Calculated properties

crystal  space group  case  functional  remark  result
ordered CdTe₀.₇₅Se₀.₂₅  R3m, No. 160  -  HSE06 + SOC  -  intrinsic Seebeck coefficient at 600 K with DOS scattering -760 uV/K; intrinsic Seebeck coefficient at 900 K with DOS scattering -518 uV/K
SrBi₂SnO₆  R3, No. 146  -  DFT-r2SCAN  signs depend on the cell's orientation  ionic Pockels coefficient r51 -11.5 pm/V; ionic Pockels coefficient r13 -11.5 pm/V; ionic Pockels coefficient r33 -10.7 pm/V; ionic Pockels coefficient r22 -8.39 pm/V; ionic Pockels coefficient r41 -5.93 pm/V; ionic Pockels coefficient r11 -4.76 pm/V
Ba₂ScHO₃  I4mm, No. 107  at a temperature of 300 K  DFT-r2SCAN  -  phonon frequency below which 50% of the heat is carried for a grain size of 100 nm 67 1/cm; phonon frequency below which 90% of the heat is carried for a grain size of 100 nm 340 1/cm
La2NiCoO6  R-3  -  r2SCAN+U  -  cv at 298 K 0.410 J/g·K
ZnSb₂F₁₂ (zinc hexafluoroantimonate)  P1̄, No. 2  -  r2SCAN+rVV10  -  volume 12.7 Å³ per atom
NaSr3Gd(PO4)3F  P-3  -  DFT-r2SCAN  -  rms displacement of Na along c at 298 K 0.101 Å; root mean square atomic displacement (Na, ⊥ c, 298 K) 0.135 Å; rms displacement of Sr along c at 298 K 0.082 Å; root mean square atomic displacement (Sr, ⊥ c, 298 K) 0.089 Å; rms displacement of Gd along c at 298 K 0.069 Å; root mean square atomic displacement (Gd, ⊥ c, 298 K) 0.072 Å
GaAsO₄ (gallium arsenate)  I4₁md, No. 109  -  DFT-r2SCAN  -  distance between the nearest arsenic and oxygen atoms 1.77 Å; distance between the nearest gallium and oxygen atoms 1.93 Å
SrGeO₃ (strontium germanate)  P2₁2₁2₁, No. 19  -  DFT-r2SCAN  -  largest linear electro-optic coefficient 0.65 pm/V; maximum electro-optic figure of merit n³r 3.45 pm/V; highest n³r normalized by the relative permittivity in the field direction 0.35 pm/V
C2H4AgN5O5  Cc  -  r2SCAN+rVV10 and r2SCAN  signs depend on the cell's orientation  e11 0.36 C/m2; e12 0.22 C/m2; e13 0.16 C/m2; e15 -0.03 C/m2; e24 -0.06 C/m2; e26 0.15 C/m2
HfTi7N8  Fm-3m  -  DFT-r2SCAN  -  phonon energy ħω below which 50% of the resistivity ρ(77 K) arises 22 meV
ordered Hf₀.₇₅Zr₀.₂₅S₂  R3̄m, No. 166  -  r2SCAN+rVV10  -  rms displacement of Hf along c at 298 K 0.136 Å; root mean square atomic displacement (Hf, ⊥ c, 298 K) 0.079 Å; rms displacement of Zr along c at 298 K 0.151 Å; root mean square atomic displacement (Zr, ⊥ c, 298 K) 0.081 Å; rms displacement of S along c at 298 K 0.112 Å; root mean square atomic displacement (S, ⊥ c, 298 K) 0.091 Å
CrReO₄  C2/m, No. 12  -  r2SCAN+U  -  average on-site force constant of Cr 362 N/m; average on-site force constant of Re 591 N/m; average on-site force constant of O 262 N/m